Computed values

The 197Au Mössbauer spectrum of La2RuAu (space group Amm2) was studied in r²SCAN, where its quadrupole splitting ΔE_Q of Au equals 2.28 mm/s, its electric field gradient V_zz at Au equals 20.6 ×10²¹ V/m² and its Au quadrupolar asymmetry parameter η_Q equals 0.49.

The 193Ir nuclear gamma resonance (NGR) spectrum of monoclinic IrCuS2 (space group C2/m) was studied in r²SCAN, where its quadrupole splitting ΔE_Q of Ir equals 1.63 mm/s, its electric field gradient V_zz at Ir equals 10.1 ×10²¹ V/m² and its Ir quadrupolar asymmetry parameter η_Q equals 0.53.

The 193Ir nuclear gamma resonance (NGR) spectrum of orthorhombic IrNi2Cr (space group Pmm2) was studied in r²SCAN, where its quadrupole splitting ΔE_Q of Ir equals 1.52 mm/s, its electric field gradient V_zz at Ir equals 8.77 ×10²¹ V/m² and its Ir quadrupolar asymmetry parameter η_Q equals 0.89.

Within r²SCAN, the 193Ir nuclear gamma resonance (NGR) spectrum of monoclinic Sn2IrSc8 (space group C2/m) is found to have a quadrupole splitting ΔE_Q of Ir of 1.80 mm/s, an electric field gradient V_zz at Ir of 11.7 ×10²¹ V/m² and an Ir quadrupolar asymmetry parameter η_Q of 0.06.

Within r²SCAN, the 197Au nuclear gamma resonance (NGR) spectrum of tetragonal AuMn2MgN (space group P4/mmm) is found to have a quadrupole splitting ΔE_Q of Au of -1.02 mm/s, an electric field gradient V_zz at Au of -9.58 ×10²¹ V/m² and an Au quadrupolar asymmetry parameter η_Q of 0.00.

The 197Au nuclear gamma resonance (NGR) spectrum of monoclinic BiAuY4Se2 (space group P2/m) was studied in r2SCAN+rVV10, where its quadrupole splitting ΔE_Q of Au equals -3.77 mm/s, its electric field gradient V_zz at Au equals -35.4 ×10²¹ V/m² and its Au quadrupolar asymmetry parameter η_Q equals 0.16.

The 197Au nuclear gamma resonance (NGR) spectrum of rhombohedral GaAu2Na6 (space group R-3m) was studied in r²SCAN, where its quadrupole splitting ΔE_Q of Au equals -0.47 mm/s, its electric field gradient V_zz at Au equals -4.44 ×10²¹ V/m² and its Au quadrupolar asymmetry parameter η_Q equals 0.00.

Within r²SCAN, the 193Ir nuclear gamma resonance (NGR) spectrum of tetragonal IrRh3 (space group I4/mmm) is found to have a quadrupole splitting ΔE_Q of Ir of -0.07 mm/s.

Within r²SCAN, the 197Au nuclear gamma resonance (NGR) spectrum of hexagonal AuRbCsH3 (space group P6_3/mmc) is found to have a quadrupole splitting ΔE_Q of Au of 10.25 mm/s, an electric field gradient V_zz at Au of 96.6 ×10²¹ V/m² and an Au quadrupolar asymmetry parameter η_Q of 0.00.

Within r²SCAN, the 197Au nuclear gamma resonance (NGR) spectrum of trigonal GaAu2NiO4 (space group P-3m1) is found to have a quadrupole splitting ΔE_Q of Au of -1.99 mm/s, an electric field gradient V_zz at Au of -18.8 ×10²¹ V/m² and an Au quadrupolar asymmetry parameter η_Q of 0.05.

Within r²SCAN, the 193Ir nuclear gamma resonance (NGR) spectrum of orthorhombic IrPtMg2O8 (space group Cmmm) is found to have a quadrupole splitting ΔE_Q of Ir of -3.06 mm/s, an electric field gradient V_zz at Ir of -19.8 ×10²¹ V/m² and an Ir quadrupolar asymmetry parameter η_Q of 0.10.

The 197Au nuclear gamma resonance (NGR) spectrum of tetragonal AuNaCs (space group I4/mmm) was studied in r²SCAN, where its quadrupole splitting ΔE_Q of Au equals -0.35 mm/s, its electric field gradient V_zz at Au equals -3.33 ×10²¹ V/m² and its Au quadrupolar asymmetry parameter η_Q equals 0.00.

The 193Ir Mössbauer spectrum of ScIrPtGa (space group Pmmm) was studied in r²SCAN, where its quadrupole splitting ΔE_Q of Ir equals 2.06 mm/s, its electric field gradient V_zz at Ir equals 13.1 ×10²¹ V/m² and its Ir quadrupolar asymmetry parameter η_Q equals 0.37.

Within r²SCAN, the 197Au nuclear gamma resonance (NGR) spectrum of tetragonal AuPd3La2Sb4 (space group P-4m2) is found to have a quadrupole splitting ΔE_Q of Au of -0.67 mm/s, an electric field gradient V_zz at Au of -6.35 ×10²¹ V/m² and an Au quadrupolar asymmetry parameter η_Q of 0.00.

Within r2SCAN+rVV10, the 197Au nuclear gamma resonance (NGR) spectrum of monoclinic AuLaBaSe3 (space group P2_1/m) is found to have a quadrupole splitting ΔE_Q of Au of 1.16 mm/s, an electric field gradient V_zz at Au of 10.8 ×10²¹ V/m² and an Au quadrupolar asymmetry parameter η_Q of 0.20.

The 197Au Mössbauer spectrum of Cu2Au2In (space group C2/m) was studied in r²SCAN, where its quadrupole splitting ΔE_Q of Au equals -0.56 mm/s, its electric field gradient V_zz at Au equals -5.15 ×10²¹ V/m² and its Au quadrupolar asymmetry parameter η_Q equals 0.41.

Within r²SCAN, the 197Au nuclear gamma resonance (NGR) spectrum of trigonal Al2Au2MgLa (space group P-3m1) is found to have a quadrupole splitting ΔE_Q of Au of 1.46 mm/s, an electric field gradient V_zz at Au of 13.7 ×10²¹ V/m² and an Au quadrupolar asymmetry parameter η_Q of 0.00.

Within r2SCAN+rVV10, the 197Au nuclear gamma resonance (NGR) spectrum of trigonal Au3KSeS (space group P3m1) is found to have a quadrupole splitting ΔE_Q of Au of -4.06 mm/s, an electric field gradient V_zz at Au of -38.2 ×10²¹ V/m² and an Au quadrupolar asymmetry parameter η_Q of 0.14.

The 193Ir Mössbauer spectrum of BiCoIrO6 (space group P42nm) was studied in r²SCAN, where its quadrupole splitting ΔE_Q of Ir equals -2.76 mm/s, its electric field gradient V_zz at Ir equals -16.6 ×10²¹ V/m² and its Ir quadrupolar asymmetry parameter η_Q equals 0.70.

Within r2SCAN+rVV10, the 193Ir nuclear gamma resonance (NGR) spectrum of rhombohedral IrTe2Br (space group R3m) is found to have a quadrupole splitting ΔE_Q of Ir of 2.83 mm/s, an electric field gradient V_zz at Ir of 18.3 ×10²¹ V/m² and an Ir quadrupolar asymmetry parameter η_Q of 0.00.

The 193Ir Mössbauer spectrum of WIrP (space group Pnma) was studied in r²SCAN, where its quadrupole splitting ΔE_Q of Ir equals 1.59 mm/s, its electric field gradient V_zz at Ir equals 9.48 ×10²¹ V/m² and its Ir quadrupolar asymmetry parameter η_Q equals 0.75.

The 197Au nuclear gamma resonance (NGR) spectrum of monoclinic AuSb2P (space group Cm) was studied in r²SCAN, where its quadrupole splitting ΔE_Q of Au equals 1.60 mm/s, its electric field gradient V_zz at Au equals 13.3 ×10²¹ V/m² and its Au quadrupolar asymmetry parameter η_Q equals 0.94.

The 193Ir nuclear gamma resonance (NGR) spectrum of trigonal IrRhSrP2 (space group P3_221) was studied in r²SCAN, where its quadrupole splitting ΔE_Q of Ir equals 2.45 mm/s, its electric field gradient V_zz at Ir equals 15.2 ×10²¹ V/m² and its Ir quadrupolar asymmetry parameter η_Q equals 0.51.

The 197Au Mössbauer spectrum of Rb2AuBr (space group Cmcm) was studied in r2SCAN+rVV10, where its quadrupole splitting ΔE_Q of Au equals 2.07 mm/s, its electric field gradient V_zz at Au equals 19.2 ×10²¹ V/m² and its Au quadrupolar asymmetry parameter η_Q equals 0.29.